At the r2SCAN+rVV10 level, the reaction O-[C3H9Si]* + AlH3(NMe3) → O-AlH2(NMe3)* + [C3H9Si]H (AlH3(NMe3) = trihydrido(trimethylamine)aluminium) at a full inhibitor layer of (dimethylamino)trimethylsilane (bound by SiMe3(NMe2) + H* → SiC3H9* + C2H7N; 0.7 per nm²) on methylated a-SiO2 slab modeling SiOCH, bearing 2.8 Si-CH3 groups and 1.4 OH groups per nm² (1.45 nm² cell) (remark: an unconfirmed saddle; one patch of a glass that a learned potential made; the slab may have a lower form) shows a r‡(Si–H) for the reacting atoms of 1.67 angstrom, a r‡(Al–O) for the reacting atoms of 1.92 angstrom, a r‡(Si–O) for the reacting atoms of 1.96 angstrom and a r‡(Al–H) for the reacting atoms of 1.71 angstrom.